{"compound": "trigonal Ti2S3 (dititanium trisulfide)", "space_group": "P-31c", "system": "neutral S self-interstitial, 40-atom supercell, Ti-rich conditions", "method": "DFT-PBEsol", "formation energy [eV]": 4.46}